Calculated properties

| formula | symmetry | method | result |
|---|---|---|---|
| LiLaTa2O7 | I-4m2 | DFT (r2SCAN) | atomic volume 13.5 Å3/atom |
| KInTe₂ | I4/mcm | hybrid DFT (HSE06) | calculated electronic band gap 1.76 eV |
| Au₂IBr | Cmme | DD-r2SCANH with spin-orbit coupling | calculated electronic band gap 2.41 eV |
| CoI₂ | I4̄2d | r2SCAN+rVV10 | net magnetic moment μ 0.00 μ_B/atom |
| NaAgAl₂Se₄ | I4̄ | r2SCAN+rVV10 | net magnetic moment μ 0.00 μ_B/atom |
| Sc2SbAs | R-3m | r2SCAN+rVV10 | atomic volume 22.6 Å3/atom |
| Na₃PbCr₃O₈ | R3̄m | r2SCAN+U | density 5.31 g/cc; energy above the convex hull of competing phases 117 meV atom⁻¹ |
| NaYCu₂O₄ | P4/mmm | DFT (r2SCAN) | density 5.47 g/cc; energy above the convex hull of competing phases 21 meV atom⁻¹; atomisation energy per atom 4.93 eV per atom |
| CoMnFeO₄ | Pnma | r2SCAN+U | E_f -1.69 eV per atom |
| TlAuSe | Cmcm | hybrid DFT (HSE06) | calculated min. direct gap 1.06 eV |
| Rb₂PdTe₂ | Immm | DFT (r2SCAN) | density 4.97 g/cc; energy above the convex hull of competing phases -26 meV atom⁻¹; atomisation energy per atom 2.98 eV per atom |
| CuWPN₄ | I4̄ | DFT (PBE) | E_f -0.09 eV per atom |